* interstitial Ca in organosilicate glass (SiCOH) with a methyl-to-Si ratio of 1, lowest-energy site per supercell, averaged over supercells: DD-PBE0 on r²SCAN geometries (remark: not checked against measurements; the glass is a bond-switching model) ε(+2/0) − E_v 5.78 eV
* substitutional Al on the Ir site at the 52.2° Σ75 (3 -4 0)/(2 -11 10) asymmetric grain boundary in CsCl-type IrAl, antisite coverage 1.49 atoms/nm², most stable arrangement identified: PBEsol (remark: not checked against measurements) mean energy change per antisite atom on segregation from a substitutional site in bulk IrAl (negative if bound) -2.48 eV
* gaseous Ru(EtCp), name: (ethylcyclopentadienyl)ruthenium: ωB97M-V//ωB97X-D3(BJ) electronic energy difference E(quartet) − E(doublet) 0.29 eV
* reaction Ru(CH3)Cp(CO)2* + O* → Ru(CH3)Cp(CO)* + CO2* on Ru(0001): r²SCAN+rVV10//rev-vdW-DF2 (remark: the same calculation in rev-vdW-DF2 missed its lab check; a lower path, on which other bonds change too, may exist) ΔE‡ from the separately adsorbed reactants 1.94 eV
* interstitial C at the coincidence interface of tetragonal MoSi2(110) with β-Si3N4(0001), most stable solute position, Γ = 1/0.53 atoms/nm², 3:1 interface supercell, twisted by 29.9°, Si3N4 lattice strained 3.1% and 2.8%: r2SCAN (remark: an idealized interface, with no sites tried inside the Si3N4) r_min(C–Si) measured from the solute 1.85 angstrom, r_min(C–Mo) measured from the solute 2.12 angstrom, QTAIM charge of the C solute -2.27 e, Hirshfeld magnetic moment of the C solute 0.00 μ_B, atomic volume of the C solute (Voronoi) 9.8 Å3
* Sr-doped tetragonal (P42/nmc) HfO2 with Sr on 3.12% of cation sites and compensating vacancies on 1.56% of O sites, in-plane cell vectors of the polar phase's (111) plane scaled by -3% biaxial strain, own orientation of lowest energy, one special quasi-random Hf31SrO63 cell: r²SCAN+rVV10 (remark: the tetragonal cell is distorted, and is tetragonal only on average) mean BEC of Sr 2.60 e, mean BEC of Hf 5.10 e, mean BEC of O -2.55 e
* monoclinic (P21/c) Hf0.5Zr0.5O2 with La on 6.25% of the cation sites and compensating vacancies on 1.56% of the O sites, clamped to the polar phase's (001) plane at +2% biaxial strain, in its own lowest orientation, one quasi-random Hf15Zr15La2O63 cell: HSE06 on r²SCAN+rVV10 geometries (remark: not checked against measurements) theoretical electronic band gap (counting any defect levels) 4.98 eV
* a-In-Ga-O (cation ratio In:Ga = 1:1), O atom (bonded to 2 In and 1 Ga; 3.42 Å from the defect) at interstitial H (charge -1; as a hydroxyl; nearest metals In at 2.6 Å, In at 2.7 Å, Ga at 2.8 Å, In at 2.8 Å and In at 3.0 Å): r2SCAN (remark: not checked against measurements; a learned potential made the glass; the structure isn't a minimum in HSE06; metals trap two of the electrons, and in HSE06 such forms are almost never as stable as charge +1; includes a lasting rearrangement of the glass; without the cell's charged background, about 0.2 eV higher per unit of positive charge; with the core hole its sign may differ) initial-state ΔBE(O 1s) vs. the O mean in the defect-free film 0.00 eV, initial-state contribution to the O 1s binding energy shift, referenced to the same atom with no defect present 0.16 eV
* gas-phase dissociative electron attachment e⁻ + ZnEt(nPr) → Zn(nPr)⁻ + C2H5: B2GP-PLYP-D3(BJ)//ωB97X-D3(BJ) (remark: not checked against measurements) 0 K thermochemical limit for the reaction 1.96 eV
* hydrogenated amorphous silicon carbonitride (SiCN:H) with 21% H (modelled as Si46N32C26H28), reaction Si-N + HF → Si-F + H-N of one molecule with one Si-N bond, at one 1.79 Å bond picked for a low product, with the attacked Si bonded to 1 H and 3 N, and the leaving N to 3 Si at angles of 89° and 120° to the bond: r²SCAN+rVV10 (remark: this method missed its lab check on reaction energies; the glass is a bond-switching model; this glass's gap and easiest reactions may be those of defects) Δ_rG at 25 °C and gas partial pressures of 1 bar each -1.66 eV, Δ_rG at 400 °C and gas partial pressures of 1 bar each -1.07 eV, Δ_rG at 900 °C and gas partial pressures of 1 bar each -0.32 eV
* pristine anatase TiO2(101), etch step *Ti + *OH + HCl(g) → *Ti-Cl + H2O(g) (HCl turning OH into H2O; once the site has reacted with 1 HCl), A = 1.16 nm² per surface cell: transition-state theory on RPBE//r²SCAN+rVV10 (remark: not checked against measurements; the barrier may be largely the molecule's release from another site; the products lie above the transition state) lg(r/s⁻¹) per free surface site at 25 °C, starting from the gas at a pressure of 1 Torr -3.9, lg(r/s⁻¹) per free surface site at 250 °C, starting from the gas at a pressure of 1 Torr -1.1, lg(r/s⁻¹) per free surface site at 600 °C, starting from the gas at a pressure of 1 Torr 0.4
* RuO4 adsorbed on bare bixbyite-structured In2O3(111), not dissociated, surface concentration 0.56E14 cm-2: r²SCAN+rVV10 (remark: the gap nearly closes, so it's sensitive to the cell and method) surface deformation energy 0.10 eV, adsorbate preparation energy 0.39 eV, ΔE_int of the deformed adsorbate and slab -1.68 eV, nonlocal dispersion contribution to the adsorption energy -0.35 eV, ΔZPE of adsorption 0.02 eV, maximum harmonic frequency of the adsorbate 962 cm^-1
* Zn-site-doped InGaZnO4 (R3m, Si/(Si + Zn) = 6.25 at.%, N_Si = 7.7×10²⁰ cm⁻³), Ga and Zn on separate crystal planes, periodically arranged neutral dopants, cell fixed to the undoped r2SCAN one, site point group m, spin-orbit interaction omitted: r2SCAN (remark: not checked against measurements) Fermi level position above the CBM (pristine host, same electron density, compensating jellium) 1.423 eV
* HfO2(-111) (monoclinic, hydroxylated, 2.3 terminal OH nm⁻² + 2.3 bridging OH nm⁻²), F atom (bonded to C; one of 3 alike) of intact adsorbed CF4, adsorbate coverage of 0.76 per nm²: HSE06 ΔSCF on r²SCAN+rVV10 geometries (remark: its lab check passed, but had no case like this) F 1s binding energy (referenced to the vacuum level of the adsorbate-free surface, calibrated to one measured line) 694.69 eV
* clean W(110), reaction MoCl5 → MoCl4* + Cl* at a full inhibitor layer of methanethiol (bound by MeSH → CH3S* + ½ H2; 8.1 per nm²), less one molecule per cell,, slab cell with a surface area of 1.48 nm²: rev-vdW-DF2//r²SCAN+rVV10 (remark: not checked against measurements; the adsorbed precursor is ionized, so this holds only at about one per cell; the reference layer relaxed to a lower form) E_a from the adsorbed state 1.31 eV
* carbon at the coincidence interface joining Ru(0001) to β-Si3N4(0001), most stable interstitial site, one solute atom per 1.58 nm², matched at 25:3 surface cells, rotated by 30°, Si3N4 strained by 2.6% and 2.6%: r2SCAN (remark: not checked against measurements; an idealized interface, with no sites tried inside the Si3N4) solute binding energy relative to an interstitial site in bulk Ru, negative if bound -1.25 eV